[PBEsol] clean Si0.25Ge0.75(001)-2×1, band of the antisymmetric Si-H stretch of SiH3 bonded to Si (one mode per cell) at the reacting site after the step SiH4(g) → SiH3* + H* (at the two atoms of one dimer (bare Si and bare Si)), cell area 2.5 nm² (remark: not checked against measurements; the product may have lower forms; rough, from few k-points): IR intensity per cell summed over both in-plane directions = 100 km/mol
[r²SCAN+rVV10 on rescaled r²SCAN geometries] NiSi [Pnma], P migration by the interstitial mechanism, at rest P takes a site of Ni and pushes that atom out (remark: not checked against measurements; reaching this path from the most stable site may cost more): migration energy Em within the (001) plane excluding ZPE = 1.87 eV, activation energy for migration in the (001) plane including r2SCAN zero-point energy = 1.85 eV
[scalar-relativistic r²SCAN] an isolated pair of neutral F and Ir atoms, lowest electronic state found, spin-unrestricted: total spin squared ⟨S²⟩ at an interatomic distance of 1.1 Å = 2.02, total spin squared ⟨S²⟩ at an interatomic distance of 1.2 Å = 2.02, total spin squared ⟨S²⟩ at an interatomic distance of 1.3 Å = 2.03, total spin squared ⟨S²⟩ at an interatomic distance of 1.4 Å = 2.04, total spin squared ⟨S²⟩ at an interatomic distance of 1.5 Å = 2.04, total spin squared ⟨S²⟩ at an interatomic distance of 1.6 Å = 2.06
[r²SCAN+rVV10] non-crystalline Al3O3N, one H2O molecule, guest stationary in the most stable position of one cell, its centre 1.88 Å from the nearest atom of the empty glass, nearest guest–host pair H–O at 1.77 Å (remark: a learned potential made the glass; bonds of the glass change; for the intact gas, which may also react with the glass): net charge of the molecule from Bader analysis = -0.08 e, longest intramolecular bond length = 0.991 Å, max. glass-atom displacement = 0.65 Å, strain energy stored in the glass = 0.92 eV
[PBE0-D3(BJ)//ωB97X-D3(BJ)] gas-phase ion-pair formation e⁻ + SiMe2(iBu) → SiMe(iBu)⁺ + CH3⁻ + e⁻ (remark: not checked against measurements): thermochemical reaction threshold ΔE(0 K) = 10.04 eV
[DD-RSH-CAM] ZnInGaO4 [#160], interstitial manganese atom (remark: a lower state may be missing; less sure for a partly filled d or f shell; the host's gap may be too wide; the guest may have taken a host atom's site; this method missed its lab check): triple donor level (3+/2+) above Ev = 2.18 eV, triple donor level (3+/2+) below Ec = 2.29 eV
[ωB97M-V//r²SCAN+rVV10] hydroxylated m-ZrO2(-111) slab carrying 4.5 bridging OH per nm², MoO2Cl2 adsorbed on a full inhibitor layer of trimethoxy(propyl)silane (bound by Si(nPr)(OMe)3 + H* → SiC5H13O2* + CH4O; 2.3 per nm²), 1.33 nm² supercell (remark: not checked against measurements; includes a rearrangement of the surface): non-dissociative adsorption energy (negative if bound) = -0.42 eV
[r²SCAN molecular dynamics] 1L-MoS2, one impact of a neutral 5 eV H atom, incident along the normal, aimed at a point 0.1 Å from the highest Mo atom, on a line that passes 1.77 Å from S at the top and 1.80 Å from S at the top, slab at 0 K, depths below the host's highest atom, negative above it (remark: one trajectory, not a mean): increase in potential energy at t = 0.3 fs = -0.06 eV, increase in potential energy at t = 2.3 fs = -0.05 eV, increase in potential energy at t = 4.4 fs = 0.13 eV, increase in potential energy at t = 6.4 fs = 0.45 eV, increase in potential energy at t = 8.6 fs = 0.76 eV, increase in potential energy at t = 10.4 fs = 4.93 eV
[r2SCAN] H_O in a-InGaO (In:Ga = 3:1) (remark: a learned potential made the glass; not checked against measurements; leaves out levels buried in the valence band; some of its traps are shallow in r2SCAN, and may ionise in a larger cell): σ of the occupied KS defect level over sites, charge -1 = 0.30 eV
[ωB97M(2)//PBE0-D3(BJ)] gas-phase reaction Ca(OtBu)2 → Ca(OH)(OtBu) + Me2C=CH2 (remark: not checked against measurements): enthalpy change of the reaction at 298 K = 65.4 kJ mol⁻¹
[ωB97M-V/SMD//B3LYP-D4 with no outer waters] [Sb(C3H2O4)(OH)2(H2O)]− in water, seesaw, singlet, ligand bound by 1 carboxyl O; ligand, in any protonation state: malonate: net atomic charge of antimony from intrinsic atomic orbitals = 1.62 e, intrinsic atomic orbital charge on the malonate ligand = -1.54 e, mean IAO partial charge on the OH ligands = -0.54 e, IAO fragment charge of coordinated H2O = 0.00 e, most positive H atomic charge (IAO) = 0.409 e
[B2GP-PLYP-D3(BJ)//ωB97X-D3(BJ)] reaction ZnCl2(CO)(g) + e⁻ → ZnCl(CO)(g) + Cl⁻(g) (remark: not checked against measurements; a ligand is only loosely held, with no true bond): thermochemical reaction threshold ΔE(0 K) = 0.90 eV
[HSE06] Be/O co-substituted wurtzite Al0.75Sc0.25N (2.08% of cation sites Be, 2.08% of anion sites O), unstressed, disorder represented by a single Al35Sc12BeN47O quasirandom cell (remark: the same calculation in r2SCAN+rVV10 missed its lab check): thickness-extensional coupling factor squared, k_t² = 17.1 %
[r²SCAN + dilute-defect thermodynamics] Zr4Al3 [P6/mmm], 0.2 at.% excess Al (remark: this method missed its lab check on diffusion in compounds): total effective activation energy (vacancy formation plus migration) for diffusion perpendicular to the c axis by Al vacancies at 300 °C = 4.21 eV
[harmonic transition-state theory on RPBE//rev-vdW-DF2] surface reaction SiClF3* → SiF3* + Cl* on the Si-terminated PtSi(011) surface (axes b < a < c): log10 of the reverse rate constant in s⁻¹ at 300 °C, per site at unit coverages = -5.2, log₁₀ of the surface reaction probability per collision from the gas phase at 300 °C = -12.0
[RPBE on r²SCAN+rVV10 geometries] wurtzite Al0.67Sc0.33N(0001) capacitor with short-circuited Rh(110) electrodes, film: 8 cation layers, single domain, alloy ordering: zigzag minority-cation chains, electrodes: FCC Rh strained to film, interfaces: abrupt (remark: not checked against measurements; the electrode is strained by up to 5.0%): out-of-plane electric field in the film (negative when opposite to the polarization) = -5.0 MV/cm
[DD-PBE0 on HSE06 geometries] wurtzite AlN [P63mc], vacancy of N, charge +2, spin 1/2, about C3v symmetry, nucleus: Al with 4 N at 1.86 to 1.93 Å, 5.1 Å from the atom with the most spin, mean of 3 alike (remark: the isotropic part lacks core polarization): isotropic hyperfine parameter a for ²⁷Al = 2.90 MHz, ²⁷Al anisotropic hyperfine constant b (A∥ = a + 2b) = 0.43 MHz
[r²SCAN + spin-orbit coupling + Boltzmann transport with a constant mean free path] ScRh3Si7 [R-3c], r2SCAN structure (remark: the same calculation in r2SCAN missed its lab check; the mean Hall coefficient's sign depends on the scattering that is assumed; so anisotropic that a polycrystal's value can lie far from the mean): ordinary low-field Hall coefficient RH for B ∥ a at 295 K (negative for electrons) = -18.4 ×10⁻¹⁰ m³/C, RH (ordinary, B → 0, B ∥ c, T = 295 K, negative if electron-like) = -22.0 ×10⁻¹⁰ m³/C, directionally averaged low-field Hall coefficient R0 at T = 295 K = -19.6 ×10⁻¹⁰ m³/C
[PBEsol ΔSCF on r²SCAN+rVV10 geometries] bare RuAl(110), surface Ru atom (bonded to H, 6 Al and 4 Ru; level with the adsorbate-free surface's top heavy atom) beside reacted (benzene)(1,3-cyclohexadiene)ruthenium (split into C12H13Ru (on Al and Ru) and H (on Ru)), coverage 1.00 per nm² (remark: its lab check passed, but had no case like this; its calibration, in a metal, may not carry over; other products may be lower): Fermi-referenced Ru 3d5/2 XPS binding energy calibrated to a single measured peak = 278.63 eV
[optB88-vdW//r²SCAN+rVV10] bare ruthenium(0001), reaction HfCp(NMe2)3 → C11H22HfN3* + H* (by C-H scission; HfCp(NMe2)3 = (cyclopentadienyl)tris(dimethylamido)hafnium) at a full inhibitor layer of acetylacetone (enol) (bound by Hacac → C5H7O2* + ½ H2; 2.5 per nm²), less one molecule per cell,, 1.57 nm² supercell (remark: not checked against measurements): apparent activation energy relative to the separated reactants = -0.50 eV, Ea from the adsorbed state = 0.75 eV, TS energy on the inhibited surface relative to that on the uninhibited surface, each at its best site = 1.68 eV, reaction energy before product desorption, relative to the separated reactants = -0.86 eV
[harmonic transition-state theory on optB88-vdW//rev-vdW-DF2] elementary step CH3N(CH3)CHCN(CH3)CH3* + O* → CH3N(CH2)CHCN(CH3)CH3* + OH* on Co(0001) (remark: the same calculation in rev-vdW-DF2 missed its lab check on barriers): log10 of the site-normalized forward rate constant in s⁻¹ at unit coverages, 200 °C = -0.4, log10 of the site-normalized forward rate constant in s⁻¹ at unit coverages, 300 °C = 1.9, log10 of the site-normalized forward rate constant in s⁻¹ at unit coverages, 400 °C = 3.5, log10 of the reverse rate constant in s⁻¹ at 300 °C, per site at unit coverages = 3.3
[r²SCAN-D4/SMD//B3LYP-D4] Ge-Ge cleavage by F⁻(aq) in SiGe modeled as the GeH(SiH3)2-GeH3 cluster, 3 additional explicit water molecules, 1 M etchant, direct pathway without adduct formation (remark: this method missed its lab check; ωB97M-V's barriers for Ge and SiGe are far above those from measured etch rates): Gibbs free energy of activation ΔG‡ at 25 °C for the greatest climb from the reactants or any previously reached minimum = 155.1 kJ mol⁻¹, common logarithm of the transition-state theory (TST) rate per bond per second in 1 molar etchant at 25 °C = -14.4
[rev-vdW-DF2] Si in place of one W atom 5.1 Å below the Si-terminated tetragonal WSi2(112) surface: Si height above the topmost atoms of the clean surface = -4.77 Å, off-site relaxation distance of silicon = 0.39 Å, Si–Si separation to the closest silicon atom = 2.49 Å, r(Si–nearest W) = 2.90 Å, atoms-in-molecules (AIM) charge of silicon = 0.01 e, Δr_max (host atoms) = 0.29 Å
[harmonic transition-state theory on optB88-vdW//rev-vdW-DF2] surface reaction Al(N(CH3)2)3(ads) + RhCl3(ads) → Al(N(CH3)2)3Cl(ads) + RhCl2(ads) on Al/Rh-terminated RhAl(110) (remark: the same calculation in rev-vdW-DF2 missed its lab check on barriers; only an estimate, as no saddle converged): log10 of the site-normalized forward rate constant in s⁻¹ at unit coverages, 200 °C = 6.9, log10 of the site-normalized forward rate constant in s⁻¹ at unit coverages, 300 °C = 7.7, log10 of the site-normalized forward rate constant in s⁻¹ at unit coverages, 400 °C = 8.3, log10 of the reverse rate constant in s⁻¹ at 300 °C, per site at unit coverages = 3.9